formula & system & theory & remark & result \\
\hline
thermal ALD of RhSi on Si-terminated MnP-type RhSi(011) (b < a < c) using RhH(PF$_3$)$_4$ followed by SiCl$_4$ and then H$_2$ & doses: 10 Pa for 2 s then 100 Pa for 10 s then 100 Pa for 10 s, with 5 s purges & a mean-field microkinetic model on optB88-vdW//rev-vdW-DF2 (worse than guessing on published processes) & this model missed its lab check; growth from the precursor alone may be false; no growth of RhSi, with solid RhP2 favoured; that may be false, as this functional puts deposition too far uphill & net areal density of Rh atoms added per cycle at 100 °C 0.00 atoms/nm²; net areal density of Si atoms added per cycle at 100 °C 0.00 atoms/nm² \\
thermal (plasma-free) ALD of Rh on Rh(111), Rh(CH$_2$CHCH$_2$)(CO)$_2$ + H$_2$O$_2$ chemistry & doses: 10 Pa for 2 s then 100 Pa for 10 s, with 5 s purges & a mean-field microkinetic model on r2SCAN+rVV10//rev-vdW-DF2 (worse than guessing on published processes) & this model missed its lab check; depends on steps whose barriers are unknown; the model has no sink for the precursor's carbon, so any that stays limits growth; the slab's lower magnetic state isn't used; self-limited growth, with solid C favoured & net areal density of Rh atoms added per cycle at 100 °C 0.20 atoms/nm²; net areal density of Rh atoms added per cycle at 200 °C 0.40 atoms/nm² \\